Simulation summary

compound  symmetry  theory  remark  E_mix (ref. Sc3InGaN5 and Lu3InGaN5, both Imm2) [meV atom⁻¹]
Lu2ScInGaN5  Imm2, #44  DFT (LDA)  doubtful: it includes the strain energy of another functional's geometry  7.229